Computed values

DFT (r2SCAN) run on SrPd2P2 [I4/mmm] finished: plasma energy ħω_p = 4.97 eV, root mean square (RMS) electron velocity on the Fermi surface = 6.85 ×10⁵ m/s, λ × ρ0 = 13.8 ×10⁻¹⁶ Ω m², plasma frequency along the direction where it is lowest = 4.40 eV, largest intraband plasma frequency = 5.95 eV, resistivity–mean free path product along the best axis = 10.1 ×10⁻¹⁶ Ω m²
DFT (r2SCAN) run on Mg₂InSn₂ [P4/mbm] finished: plasma energy ħω_p = 6.31 eV, root mean square (RMS) electron velocity on the Fermi surface = 10.9 ×10⁵ m/s, λ × ρ0 = 14.5 ×10⁻¹⁶ Ω m², plasma frequency along the direction where it is lowest = 4.73 eV, largest intraband plasma frequency = 8.64 eV, resistivity–mean free path product along the best axis = 8.73 ×10⁻¹⁶ Ω m²
DFT (r2SCAN) run on LaCuAl4Ge2 [R-3m] finished: plasma energy ħω_p = 3.33 eV, root mean square (RMS) electron velocity on the Fermi surface = 6.83 ×10⁵ m/s, λ × ρ0 = 31.0 ×10⁻¹⁶ Ω m², plasma frequency along the direction where it is lowest = 2.06 eV, largest intraband plasma frequency = 3.81 eV, resistivity–mean free path product along the best axis = 23.8 ×10⁻¹⁶ Ω m²
DFT (r2SCAN) run on Sr3Ni2Ga3 [Cmcm] finished: plasma energy ħω_p = 2.98 eV, root mean square (RMS) electron velocity on the Fermi surface = 4.04 ×10⁵ m/s, λ × ρ0 = 23.7 ×10⁻¹⁶ Ω m², plasma frequency along the direction where it is lowest = 1.56 eV, largest intraband plasma frequency = 4.45 eV, resistivity–mean free path product along the best axis = 10.7 ×10⁻¹⁶ Ω m²
DFT (r2SCAN) run on ordered Hf₀.₂₅Zr₀.₇₅Cu [Cm] finished: plasma energy ħω_p = 2.39 eV, root mean square (RMS) electron velocity on the Fermi surface = 2.06 ×10⁵ m/s, λ × ρ0 = 19.1 ×10⁻¹⁶ Ω m², plasma frequency along the direction where it is lowest = 2.05 eV, largest intraband plasma frequency = 2.55 eV, resistivity–mean free path product along the best axis = 17.1 ×10⁻¹⁶ Ω m²
DFT (r2SCAN) run on Nb5GeB2 [I4/mcm] finished: plasma energy ħω_p = 3.09 eV, root mean square (RMS) electron velocity on the Fermi surface = 3.78 ×10⁵ m/s, λ × ρ0 = 20.6 ×10⁻¹⁶ Ω m², plasma frequency along the direction where it is lowest = 2.96 eV, largest intraband plasma frequency = 3.16 eV, resistivity–mean free path product along the best axis = 19.6 ×10⁻¹⁶ Ω m²
DFT (r2SCAN) run on CrIrGa₂ [Fm3̄m] finished: plasma energy ħω_p = 4.22 eV, root mean square (RMS) electron velocity on the Fermi surface = 4.79 ×10⁵ m/s, λ × ρ0 = 17.2 ×10⁻¹⁶ Ω m², charge-current spin polarization Pj = 18 %
DFT (r2SCAN) run on Mg₅AuIn₄ [P4/mmm] finished: plasma energy ħω_p = 8.53 eV, root mean square (RMS) electron velocity on the Fermi surface = 12.8 ×10⁵ m/s, λ × ρ0 = 9.17 ×10⁻¹⁶ Ω m², plasma frequency along the direction where it is lowest = 7.33 eV, largest intraband plasma frequency = 9.07 eV, resistivity–mean free path product along the best axis = 8.29 ×10⁻¹⁶ Ω m²
DFT (r2SCAN) run on Ti₃Nb₃Si₄ [Amm2] finished: plasma energy ħω_p = 2.81 eV, root mean square (RMS) electron velocity on the Fermi surface = 3.85 ×10⁵ m/s, λ × ρ0 = 25.1 ×10⁻¹⁶ Ω m², plasma frequency along the direction where it is lowest = 2.28 eV, largest intraband plasma frequency = 3.62 eV, resistivity–mean free path product along the best axis = 15.6 ×10⁻¹⁶ Ω m²
DFT (r2SCAN) run on C14 Laves phase LuRu₂ finished: plasma energy ħω_p = 3.88 eV, root mean square (RMS) electron velocity on the Fermi surface = 3.12 ×10⁵ m/s, λ × ρ0 = 11.2 ×10⁻¹⁶ Ω m², plasma frequency along the direction where it is lowest = 3.50 eV, largest intraband plasma frequency = 4.55 eV, resistivity–mean free path product along the best axis = 7.64 ×10⁻¹⁶ Ω m²
DFT (r2SCAN) run on YAu₄Sn [P6/mmm] finished: plasma energy ħω_p = 5.60 eV, root mean square (RMS) electron velocity on the Fermi surface = 7.95 ×10⁵ m/s, λ × ρ0 = 13.5 ×10⁻¹⁶ Ω m², plasma frequency along the direction where it is lowest = 4.10 eV, largest intraband plasma frequency = 6.22 eV, resistivity–mean free path product along the best axis = 11.2 ×10⁻¹⁶ Ω m²
DFT (r2SCAN) run on Y₂Ag₇Al₃ [P2/m] finished: plasma energy ħω_p = 4.48 eV, root mean square (RMS) electron velocity on the Fermi surface = 6.16 ×10⁵ m/s, λ × ρ0 = 16.4 ×10⁻¹⁶ Ω m², plasma frequency along the direction where it is lowest = 3.93 eV, largest intraband plasma frequency = 5.14 eV, resistivity–mean free path product along the best axis = 12.7 ×10⁻¹⁶ Ω m²
DFT (r2SCAN) run on CaY₂Cu₂Al₇ [R3̄m] finished: plasma energy ħω_p = 4.09 eV, root mean square (RMS) electron velocity on the Fermi surface = 5.57 ×10⁵ m/s, λ × ρ0 = 17.4 ×10⁻¹⁶ Ω m², plasma frequency along the direction where it is lowest = 3.29 eV, largest intraband plasma frequency = 4.43 eV, resistivity–mean free path product along the best axis = 14.5 ×10⁻¹⁶ Ω m²
DFT (r2SCAN) run on Nb₄Mn₃Ru [Pmmm] finished: plasma energy ħω_p = 4.73 eV, root mean square (RMS) electron velocity on the Fermi surface = 5.97 ×10⁵ m/s, λ × ρ0 = 13.4 ×10⁻¹⁶ Ω m², plasma frequency along the direction where it is lowest = 4.09 eV, largest intraband plasma frequency = 5.04 eV, resistivity–mean free path product along the best axis = 11.8 ×10⁻¹⁶ Ω m²
DFT (r2SCAN) run on YMg₅Ag₂ [Immm] finished: plasma energy ħω_p = 5.31 eV, root mean square (RMS) electron velocity on the Fermi surface = 7.16 ×10⁵ m/s, λ × ρ0 = 13.2 ×10⁻¹⁶ Ω m², plasma frequency along the direction where it is lowest = 5.11 eV, largest intraband plasma frequency = 5.66 eV, resistivity–mean free path product along the best axis = 11.9 ×10⁻¹⁶ Ω m²
DFT (r2SCAN) run on Nb₃SnB₂ [P6₃/mmc] finished: plasma energy ħω_p = 4.05 eV, root mean square (RMS) electron velocity on the Fermi surface = 5.65 ×10⁵ m/s, λ × ρ0 = 19.3 ×10⁻¹⁶ Ω m², plasma frequency along the direction where it is lowest = 2.88 eV, largest intraband plasma frequency = 4.53 eV, resistivity–mean free path product along the best axis = 15.6 ×10⁻¹⁶ Ω m²
DFT (r2SCAN) run on CuAg₆ [C2/m] finished: plasma energy ħω_p = 8.54 eV, root mean square (RMS) electron velocity on the Fermi surface = 13.3 ×10⁵ m/s, λ × ρ0 = 9.19 ×10⁻¹⁶ Ω m², plasma frequency along the direction where it is lowest = 8.37 eV, largest intraband plasma frequency = 8.72 eV, resistivity–mean free path product along the best axis = 8.97 ×10⁻¹⁶ Ω m²
DFT (r2SCAN) run on ScPdCuAl [F4̄3m] finished: plasma energy ħω_p = 5.35 eV, root mean square (RMS) electron velocity on the Fermi surface = 5.88 ×10⁵ m/s, λ × ρ0 = 10.4 ×10⁻¹⁶ Ω m²
DFT (r2SCAN) run on Sc2NiGe [P21/m] finished: plasma energy ħω_p = 1.85 eV, root mean square (RMS) electron velocity on the Fermi surface = 3.89 ×10⁵ m/s, λ × ρ0 = 60.5 ×10⁻¹⁶ Ω m², plasma frequency along the direction where it is lowest = 0.83 eV, largest intraband plasma frequency = 2.77 eV, resistivity–mean free path product along the best axis = 30.6 ×10⁻¹⁶ Ω m²
DFT (r2SCAN) run on Ba2In4GaSn3 [P-4m2] finished: plasma energy ħω_p = 4.63 eV, root mean square (RMS) electron velocity on the Fermi surface = 9.60 ×10⁵ m/s, λ × ρ0 = 23.8 ×10⁻¹⁶ Ω m², plasma frequency along the direction where it is lowest = 1.22 eV, largest intraband plasma frequency = 5.60 eV, resistivity–mean free path product along the best axis = 16.6 ×10⁻¹⁶ Ω m²
DFT (r2SCAN) run on Sr₃Ni₄Ge₄ [I4̄3m] finished: plasma energy ħω_p = 2.52 eV, root mean square (RMS) electron velocity on the Fermi surface = 3.72 ×10⁵ m/s, λ × ρ0 = 33.4 ×10⁻¹⁶ Ω m², charge-current spin polarization Pj = 95 %
DFT (r2SCAN) run on Hf₂Ni₂Sn [P4₂/mnm] finished: plasma energy ħω_p = 2.40 eV, root mean square (RMS) electron velocity on the Fermi surface = 2.88 ×10⁵ m/s, λ × ρ0 = 27.8 ×10⁻¹⁶ Ω m², plasma frequency along the direction where it is lowest = 2.17 eV, largest intraband plasma frequency = 2.81 eV, resistivity–mean free path product along the best axis = 20.1 ×10⁻¹⁶ Ω m²
DFT (r2SCAN) run on Zr₂C [P4₂/mnm] finished: plasma energy ħω_p = 3.99 eV, root mean square (RMS) electron velocity on the Fermi surface = 4.08 ×10⁵ m/s, λ × ρ0 = 13.3 ×10⁻¹⁶ Ω m², plasma frequency along the direction where it is lowest = 3.76 eV, largest intraband plasma frequency = 4.41 eV, resistivity–mean free path product along the best axis = 11.0 ×10⁻¹⁶ Ω m²
DFT (r2SCAN) run on La₂CoPd [Amm2] finished: plasma energy ħω_p = 2.41 eV, root mean square (RMS) electron velocity on the Fermi surface = 3.31 ×10⁵ m/s, λ × ρ0 = 30.1 ×10⁻¹⁶ Ω m², plasma frequency along the direction where it is lowest = 2.15 eV, largest intraband plasma frequency = 2.57 eV, resistivity–mean free path product along the best axis = 27.5 ×10⁻¹⁶ Ω m²
DFT (r2SCAN) run on Nb₃Rh₂Pt [P4/mmm] finished: plasma energy ħω_p = 6.49 eV, root mean square (RMS) electron velocity on the Fermi surface = 5.64 ×10⁵ m/s, λ × ρ0 = 7.06 ×10⁻¹⁶ Ω m², plasma frequency along the direction where it is lowest = 5.67 eV, largest intraband plasma frequency = 6.86 eV, resistivity–mean free path product along the best axis = 6.37 ×10⁻¹⁶ Ω m²
r2SCAN+rVV10 run on La₇PS₅ [Cmcm] finished: plasma energy ħω_p = 2.44 eV, root mean square (RMS) electron velocity on the Fermi surface = 3.51 ×10⁵ m/s, λ × ρ0 = 31.2 ×10⁻¹⁶ Ω m², plasma frequency along the direction where it is lowest = 1.84 eV, largest intraband plasma frequency = 2.95 eV, resistivity–mean free path product along the best axis = 24.0 ×10⁻¹⁶ Ω m²
r2SCAN+rVV10 run on Y₆Te₂S [C2/m] finished: plasma energy ħω_p = 2.36 eV, root mean square (RMS) electron velocity on the Fermi surface = 2.73 ×10⁵ m/s, λ × ρ0 = 25.3 ×10⁻¹⁶ Ω m², plasma frequency along the direction where it is lowest = 1.55 eV, largest intraband plasma frequency = 3.08 eV, resistivity–mean free path product along the best axis = 15.1 ×10⁻¹⁶ Ω m²
DFT (r2SCAN) run on SrIrCuSi₂ [I4̄m2] finished: plasma energy ħω_p = 4.98 eV, root mean square (RMS) electron velocity on the Fermi surface = 6.48 ×10⁵ m/s, λ × ρ0 = 13.5 ×10⁻¹⁶ Ω m², plasma frequency along the direction where it is lowest = 4.79 eV, largest intraband plasma frequency = 5.07 eV, resistivity–mean free path product along the best axis = 12.8 ×10⁻¹⁶ Ω m²
DFT (r2SCAN) run on GdCoGa2 [Cmmm] finished: plasma energy ħω_p = 1.74 eV, root mean square (RMS) electron velocity on the Fermi surface = 1.92 ×10⁵ m/s, λ × ρ0 = 35.2 ×10⁻¹⁶ Ω m², plasma frequency along the direction where it is lowest = 1.11 eV, largest intraband plasma frequency = 2.38 eV, resistivity–mean free path product along the best axis = 20.7 ×10⁻¹⁶ Ω m²
DFT (r2SCAN) run on C36 ScFe₂ [P6₃/mmc] finished: plasma energy ħω_p = 2.84 eV, root mean square (RMS) electron velocity on the Fermi surface = 2.75 ×10⁵ m/s, λ × ρ0 = 20.4 ×10⁻¹⁶ Ω m², charge-current spin polarization Pj = 47 %
r2SCAN+rVV10 run on La₄AsSeS₂ [P2/m] finished: plasma energy ħω_p = 3.85 eV, root mean square (RMS) electron velocity on the Fermi surface = 5.92 ×10⁵ m/s, λ × ρ0 = 20.5 ×10⁻¹⁶ Ω m², plasma frequency along the direction where it is lowest = 3.62 eV, largest intraband plasma frequency = 3.97 eV, resistivity–mean free path product along the best axis = 19.5 ×10⁻¹⁶ Ω m²
DFT (r2SCAN) run on Sr2Pd3CuAl4 [P-4m2] finished: plasma energy ħω_p = 4.95 eV, root mean square (RMS) electron velocity on the Fermi surface = 6.04 ×10⁵ m/s, λ × ρ0 = 12.8 ×10⁻¹⁶ Ω m², plasma frequency along the direction where it is lowest = 3.96 eV, largest intraband plasma frequency = 5.38 eV, resistivity–mean free path product along the best axis = 10.4 ×10⁻¹⁶ Ω m²